{"formula": "As2Se3 glass", "case": "one HF molecule", "xc": "r²SCAN on r²SCAN+rVV10 geometries", "remark": "not checked against measurements; a learned potential made the glass", "energy of solution at the energetically preferred site (w.r.t. the free gas, negative means bound, median of 5 model cells) [eV]": -0.39}